{"formula": "cassiterite (tin(IV) oxide)", "case": "V_{O}, charge +1, spin 1/2, about C2v symmetry, nucleus: Sn with 6 O at 2.05 to 2.09 Å, 4.82 Å from the atom with the most spin, mean of 4 alike", "xc": "DD-PBE0 on HSE06 geometries", "remark": "the isotropic part lacks core polarization", "isotropic ¹¹⁹Sn hyperfine coupling constant A_iso [MHz]": -130, "anisotropic ¹¹⁹Sn hyperfine coupling constant b (A∥ = a + 2b) [MHz]": -0.73}